LAK on r2SCAN geometries gives an O atom (bonded to 2 In, 1 Ga and 1 Zn; 2.34 Å from the defect) at an O vacancy (charge +2; the missing O was bonded to 3 In; nearest metals In at 2.3 Å, In at 2.5 Å, In at 2.7 Å, Ga at 3.2 Å and Ga at 3.6 Å) in amorphous InGaZnO4 of low density (4.75 g/cm³) (remark: such values missed their lab check; a learned potential made the glass) a quadrupole coupling C_Q of ¹⁷O of 1.94 MHz.